First-principles data

Within RPBE//rev-vdW-DF2, atomic carbon overlayer on the molybdenum (111) surface (1.2 nm² cell) (remark: the surface itself rearranges) is found to have a mean formation energy per adsorbate at 5.8 per nm², against CH4(g) and H2(g) of 1.31 eV, a mean formation energy per adsorbate at 7.5 per nm², against CH4(g) and H2(g) of 1.28 eV and a mean formation energy per adsorbate at 8.3 per nm², against CH4(g) and H2(g) of 1.34 eV. Within r²SCAN with semicore states, an O atom (bonded to 2 In and 1 Ga at 1.88 to 2.15 Å) in amorphous indium gallium oxide with an atomic In:Ga ratio of 1:1 (defect-free, quenched sample 2) (remark: such values missed their lab check; a learned potential made the glass) is found to have a C_Q (e²qQ/h) of ¹⁷O of 5.33 MHz. An Y monovacancy (V_Y) in Si1 Y1 [Cmcm] was studied in PBEsol + transition-state theory with r²SCAN vibrations (remark: the same calculation in r2SCAN missed its lab check on diffusion in compounds), where its log10 of the defect diffusion coefficient along the a axis in cm²/s at 300 °C equals -20.3. Within ωB97M-V//ωB97X-D3(BJ), the gas-phase dissociation ZrMeF2 → ZrF2 + CH3 (remark: not checked against measurements; a ground state's spin is unsure) is found to have a 0 K bond dissociation energy of 3.25 eV. Within r²SCAN+rVV10, the reaction RuCpEt(CO)2 → Ru(C5H5)(CO)2* + Et* (RuCpEt(CO)2 = dicarbonyl(cyclopentadienyl)(ethyl)ruthenium) on amorphous HfO2 with 6.7 OH/nm² (1.19 nm² cell) (remark: a structure isn't fully relaxed; one patch of a glass that a learned potential made; the saddle may be that of another motion) is found to have a qB(reacting Hf, TS) from Bader charge analysis of 2.67 e, a qB(reacting O, TS) from Bader charge analysis of -1.28 e, a qB(reacting Ru, TS) from Bader charge analysis of 0.89 e and a qB(reacting C, TS) from Bader charge analysis of -0.31 e. wurtzite-type AlN with magnesium substituted on 6.25% and tungsten on 2.08% of the cation sites (stress-free, one quasi-random Al44Mg3WN48 cell) was studied in HSE06, where its piezoelectrically stiffened longitudinal sound velocity along the c axis equals 10.26 km/s. wurtzite AlN with Zn on 4.17% of the cation sites and Ge on 4.17% of the cation sites (stress-free, one quasi-random Al44Zn2Ge2N48 cell) was studied in LDA (remark: not checked against measurements), where its cell length a equals 3.093 Å and its unit-cell dimension along the c axis equals 4.965 Å. the fourth intermediate in the aqueous cleavage of the Si-N bond of Si(NH2)2F-NHSiH3 (a cluster model of silicon nitride) by acid hydrolysis with H3O⁺ (6 further explicit waters, etchant at 1 mol/L, associative path; at this point: adduct) was studied in B3LYP-D4/C-PCM, where its internuclear distance of the scissile Si–N bond to the leaving group equals 1.768 Å. an isolated neutral As–Se atom pair (lowest electronic state found, head-on collision, by centre-of-mass energy) was studied in scalar-relativistic Hartree-Fock (remark: not checked against measurements), where its minimum approach distance at an energy of 1 eV equals 1.832 Å, its minimum approach distance at an energy of 3 eV equals 1.730 Å, its minimum approach distance at an energy of 10 eV equals 1.555 Å, its minimum approach distance at an energy of 30 eV equals 1.337 Å, its minimum approach distance at an energy of 100 eV equals 1.057 Å and its minimum approach distance at an energy of 300 eV equals 0.818 Å. the cleavage of the Ge–H bond in the SiGe cluster model Ge(SiH3)F2-H by aqueous F⁻ (3 further explicit waters, etchant at 1 mol/L, associative path) was studied in r²SCAN-D4/SMD//B3LYP-D4 (remark: this method missed its lab check; the change with temperature is unreliable; ωB97M-V's barriers for Ge and SiGe are far above those from measured etch rates), where its lg(k/s⁻¹) per bond from Eyring theory at 80 °C and c(etchant) = 1 mol/L equals -4.5. Within HISS, N on O's site in amorphous In-Zn oxide (In:Zn = 5:1) (at an O site originally bonded to Zn at 2.07 Å, In at 2.16 Å, In at 2.19 Å, In at 2.33 Å) (remark: a learned potential made the glass; not checked against measurements, and a related check on crystals missed; a single hole may be bound too weakly; one site in one model) is found to have a (0/1-) level's depth below the conduction band minimum of 1.15 eV and a (0/1-) level relative to the valence band maximum of 1.65 eV. β-MgAgSb (r2SCAN structure) was studied in HSE06 + Boltzmann transport with a constant mean free path (remark: the same calculation in r2SCAN missed its lab check), where its ordinary Hall coefficient for B ∥ a and ωcτ ≪ 1 at 295 K (RH < 0 for electrons) equals 13.4 ×10⁻¹⁰ m³/C, its ordinary part of the weak-field Hall coefficient at 295 K for H//c (RH < 0 if electron-like) equals 5.42 ×10⁻¹⁰ m³/C and its low-field ordinary Hall constant at 295 K, averaged over field directions (positive if hole-like) equals 10.8 ×10⁻¹⁰ m³/C.